LDA gives moissanite-6H (silicon carbide) an enthalpy of formation of -0.27 eV/atom. Experimentally, SiC (P63mc) has a formation enthalpy of -65.2 kJ/mol (6H, 298 K).
PBE predicts that Ti4Cr2CN [P-3m1] (remark: doubtful: it includes the strain energy of another functional's geometry) has an enthalpy of formation of -0.50 eV/atom.
LDA predicts that Al4 C6 Nb3 [R-3m] (remark: doubtful: it includes the strain energy of another functional's geometry) has an enthalpy of formation of -0.29 eV/atom.
MACE-MPA-0 (machine-learned potential) gives Hf1 Se6 Zr2 [Immm] (remark: doubtful: it relaxed to a cell whose proportions differ from the given one's by over 8%) an enthalpy of formation of -1.04 eV/atom.
PBEsol gives Ge11Si3 [Cm] an enthalpy of formation of 0.01 eV/atom.
SevenNet-l3i5 (machine-learned potential) gives Sc3GaN4 [R-3m] an enthalpy of formation of -1.47 eV/atom.
revPBE gives Ag2 Ni1 [I4/mmm] an enthalpy of formation of 0.19 eV/atom.
revPBE predicts that Cd1 In1 S4 Sb1 [I-4] (remark: doubtful: it includes the strain energy of another functional's geometry) has an enthalpy of formation of -0.30 eV/atom.
PBEsol gives GeBiSbSe4 [I-4m2] an enthalpy of formation of -0.20 eV/atom.
SevenNet-0 (machine-learned potential) predicts that AgAl [R-3m] has an enthalpy of formation of -0.07 eV/atom.
LDA predicts that Co2PtSi6 [Immm] has an enthalpy of formation of -0.58 eV/atom.
PBE predicts that Ca4 Ga2 Mn2 O11 [P4/mmm] (remark: not the ground state) has an enthalpy of formation of -2.19 eV/atom.
PBE gives Hg2ZnSe3 [I-4m2] an enthalpy of formation of -0.38 eV/atom.
PBEsol gives Rb2PbCl6 (rubidium hexachloroplumbate) [Fm-3m] an enthalpy of formation of -1.36 eV/atom. When Rb2PbCl6 (Fm-3m) is measured, the formation enthalpy is -1293 kJ/mol (single crystal, 298 K).
PET-MAD-S 1.6 (machine-learned potential) predicts that YScGaN3 [P3m1] has an enthalpy of formation of -1.40 eV/atom.
RPBE predicts that Al1 Nb4 Te8 [F-43m] (remark: doubtful: it includes the strain energy of another functional's geometry) has an enthalpy of formation of -0.43 eV/atom.